According to revPBE0, the Pb_Ga defect (site 2 of 4) in trigonal Ga4In2P5As in #156 (Pb doping level: 25%) (remark: doubtful) has a cell spin magnetic moment of 0.500 μ_B and a largest single-site spin moment (m_max) of 0.117 μ_B.
According to r2SCAN+rVV10, Cr substituting for Zn in wurtzite ZnTe in P63mc (1 in 18) has a cell spin magnetic moment of 4 μ_B and a largest single-site spin moment (m_max) of 3.813 μ_B.